* monoclinic Mg₅In₄Ga₂O₈(PO₄)₄ (space group C2/m, #12): r²SCAN+rVV10 bulk modulus 145 GPa
* CdIn2SnP4 (space group I-4): DD-r²SCANH with spin-orbit coupling calculated band gap 1.2 eV
* monoclinic La₂₇As₂₂Te₇ (space group C2/m, #12), spin-paired calculation: r²SCAN+rVV10 E_form -1.8 eV per atom
* orthorhombic TiS₂ (space group Pnma, #62): r²SCAN+rVV10 Wulff-averaged surface energy 0.54 J/m², largest {hkl} Wulff area fraction 44 %, flatness of the minimum-surface-energy crystal shape 1.67, degree of elongation of the equilibrium particle shape 1.44, ECS sphericity 0.86, 5 nm particle formation energy -1.387 eV per atom